DFT results

With HSE06 hybrid DFT, we obtain for AgCuY2Se4 (Cm) (remark: doubtful: it includes the strain energy of another functional's geometry) an energy of mixing from YCuSe2 and YAgSe2 in the C2/m structure of 19.14 meV/atom.